DFT results

With r²SCAN+rVV10, we obtain for InMe3 adsorbed on amorphous Al2O3 with 7.2 F per nm² (coverage 0.90 × 10¹⁴ cm⁻², molecular state) (remark: one small patch, and a learned potential made the glass; the surface is metastable, as it has a lower form; at best metastable, as a reacted form is lower in r2SCAN+rVV10; a bond of the surface opens) a shortest adsorbate–surface In–F distance of 2.22 Å, a shortest adsorbate–surface C–Al distance of 2.04 Å, a maximum adsorption-induced In–C bond length change of 0.347 Å and a maximum adsorption-induced C–H bond length change of 0.014 Å.